DFT results

alpha-quartz SiO2 (P3221), F on O's site next to F on O's site, charge -1, spin 1/2, about C1 symmetry, nucleus: F with 1 Si at 1.65 Å, part of the defect, 1.65 Å from the atom with the most spin
functional: HSE06
remark: this charge is never the stable one; in a test radical the isotropic part was over 25% off the all-electron value
principal ¹⁹F hyperfine value (smallest in size): -28.9 MHz
principal ¹⁹F hyperfine value (middle in size): -39.1 MHz
principal ¹⁹F hyperfine value (largest in size): 84.8 MHz
core-polarization part of the isotropic ¹⁹F hyperfine coupling: -20.9 MHz

diamond cubic Si (Fd-3m), Pt on Si's site next to interstitial F, charge 0, spin 1/2, about Cs symmetry, nucleus: F with 2 Si at 1.72 to 1.85 Å, part of the defect, 3.04 Å from the atom with the most spin
functional: HSE06
remark: sensitive to the k-mesh; rough, as it's sensitive to the k-mesh; in a test radical the isotropic part was over 25% off the all-electron value
principal ¹⁹F hyperfine value (smallest in size): -23.4 MHz
principal ¹⁹F hyperfine value (middle in size): -24.7 MHz
principal ¹⁹F hyperfine value (largest in size): -25.0 MHz
core-polarization part of the isotropic ¹⁹F hyperfine coupling: -0.19 MHz

wurtzite GaN (P63mc), O on N's site next to interstitial F, charge +1, spin 1/2, about C1 symmetry, nucleus: F with 1 Ga at 1.84 Å, part of the defect, 2.18 Å from the atom with the most spin
functional: HSE06
remark: this charge is never the stable one; in a test radical the isotropic part was over 25% off the all-electron value
principal ¹⁹F hyperfine value (smallest in size): 182 MHz
principal ¹⁹F hyperfine value (middle in size): 183 MHz
principal ¹⁹F hyperfine value (largest in size): 537 MHz
core-polarization part of the isotropic ¹⁹F hyperfine coupling: -76.7 MHz